{"formula": "Pm-3m FeNi3(100) on Pnma TiSi(210)", "xc": "r²SCAN+rVV10", "work of separation [J/m²]": 4.41, "shortest distance across [Å]": 2.20, "contact potential [eV]": 0.343}
{"formula": "1L-PtSeTe/1L-PtSTe", "xc": "HSE06 with r²SCAN's spin-orbit shift", "computed lower sheet's gap [eV]": 1.23, "computed upper sheet's gap [eV]": 1.13}